According to r2SCAN + transition-state theory with r2SCAN vibrations, an Irᵢ center in intermetallic Al₃Ir (space group P6₃/mmc) (remark: this method missed its lab check on diffusion in compounds; a lower path may exist; may depend on the cell's size; may not be converged with the cell's size; the crystal distorts easily, so it may depend on the cell; an unusually large prefactor, for which the harmonic approximation is untested) has a log₁₀ of the defect's own diffusivity parallel to c (cm²/s, not multiplied by defect concentration) at 300 °C of -20.7.
According to LAK ΔSCF on r2SCAN geometries, an added O atom (bonded to 2 Hf at 1.88 to 1.95 Å with an angle of 137°; 4.3 Å into the amorphous HfO2 from the electrode's outer plane) at interstitial O (4.3 Å into the amorphous HfO2 from the electrode's outer plane) in a stack of amorphous HfO₂ sandwiched between TiN(001) electrodes with 5.2 additional O atoms/nm² (remark: atoms' shifts narrowly missed their lab check; one small model of the interface; the stack has a lower, rebuilt form; includes a wider rearrangement of the stack; atoms move off their sites; the shift's zero is unsure by a few tenths of an eV) has an O 1s CLS vs. the mean BE 3–5.5 Å from the metal in defect-free a-HfO₂ of -0.48 eV.
At the r2SCAN meta-GGA level, an Os_Hf center in monoclinic HfO₂ (net spin 1 μB at charge +3 and 2 μB at charge +2) (remark: the host also self-traps holes; such energies were too low in their lab check) shows a vertical valence-band-to-defect transition energy, initial charge +3 of 0.76 eV.
According to HSE06 on r2SCAN+rVV10 geometries, the (213̄0)-plane 180° domain wall of wz-CdS (an IDB* with a kink every 2½ cells, whose step moves those kinks, at -3% biaxial strain across the polar axis) (remark: not checked against measurements) has an areal energy density of the domain wall of 130.1 mJ/m² and an energy barrier for domain-wall motion by one step, per unit area of 82.8 mJ/m².
At the r2SCAN ΔSCF level, an In atom (with a share of the trapped electrons; neighbours O at 2.10, 2.18, 2.21 and 2.22 Å; nearest metal Ga at 2.91 Å; 4.66 Å from the defect) at interstitial H (charge -1; as a hydroxyl; nearest metals Ga at 2.4 Å, Zn at 2.5 Å, Ga at 2.8 Å, Ga at 2.9 Å and In at 3.0 Å) in amorphous multicomponent oxide with In, Ga and Zn cations in a mole ratio of 4:2:3 (remark: not checked against measurements; a learned potential made the glass; it may ionize in a larger cell; metals trap two of the electrons, and in HSE06 such forms are almost never as stable as charge +1; includes a lasting rearrangement of the glass; without the cell's charged background, about 0.2 eV higher per unit of positive charge) shows a ΔE_B(In 3d) with respect to the pristine-film In average of -0.61 eV.
At the r2SCAN meta-GGA level, titanium-vacancy-assisted migration of titanium-site gallium in alpha-Ti (space group P6₃/mmc) (path: the lowest for long-range travel within one plane) (remark: a rival form or path lies close; the same calculation in PBEsol missed its lab check) shows a lowest eigenvalue of the saddle-point elastic dipole tensor relative to the orientation-averaged ground state (positive for lattice expansion) of -3.3 eV, a middle eigenvalue of ΔP = P_saddle − ⟨P_ground state⟩, with ⟨ ⟩ the average over orientations (positive for lattice expansion) of -2.6 eV and a highest principal value of the activation elastic dipole tensor (saddle point minus orientation-averaged ground state, positive for expansion) of 9.1 eV.
At the DFT (PBEsol) level, a-Ir₈₀P₂₀ (melt-quenched) (remark: a learned potential made the glass) shows a mass per unit volume of 18.2 g/cm3.
According to a mean-field microkinetic model on rev-vdW-DF2 (worse than guessing on published processes), thermal ALD of Ir on Ir(111) using Ir(CH₂CHCH₂)₃ and (CH₃)₃CNH₂ (doses: 10 Pa for 2 s then 100 Pa for 10 s, with 5 s purges) (remark: this model missed its lab check; the precursor already loosens a ligand as it lands; the model has no sink for the precursor's carbon, so any that stays limits growth; unlimited, CVD-like growth from an endless supply of gas, with solid C favoured) has a net Ir growth per cycle at 400 °C of 0.33 atoms/nm².
At the HSE06 ΔSCF on r2SCAN+rVV10 geometries level, a surface O atom (bonded to H, and to C of the adsorbate; accepting an H bond from O, donating an H bond to O; 0.8 Å above the adsorbate-free surface's top heavy atom) beside reacted C2F4 (turned into C2HF4O (with OH from the slab, on Si)) on OH-terminated α-cristobalite SiO₂(101) bearing 4.9 single Si–OH groups per square nanometer (coverage 0.61 per nm²) (remark: its lab check passed, but had no case like this; other products may be lower) shows an O 1s binding energy (referenced to the vacuum level of the adsorbate-free surface, calibrated to one measured line) of 539.38 eV and an O 1s CLS relative to the substrate component of 1.43 eV.
At the optB88-vdW//rev-vdW-DF2 level, Nb(N(CH₃)₂)3 adsorbed on NbSi₂(101̄2) terminated by a plane of Si atoms (remark: the same calculation in rev-vdW-DF2 missed its lab check) shows a formation energy (reference phases: Nb(s), CH₄(g), NH₃(g), H₂(g)) of 2.21 eV.
At the ωB97M-V//ωB97X-D3(BJ) level, the vapor-phase conversion of MoCl₄ to Mo((CH₃)₃CNH)Cl₃ by protonolysis with (CH₃)₃CNH₂ (byproduct HCl) (remark: this method missed its lab check on activation energies) shows a ΔH‡(298 K) relative to separated reactants on the triplet surface of 29.3 kJ/mol.
According to scalar-relativistic PBE0, a pair of neutral B atoms in vacuum (lowest electronic state found, spin-unrestricted) (remark: unlike r2SCAN's) has a number of excess majority-spin electrons at a distance of 1 Å of 2.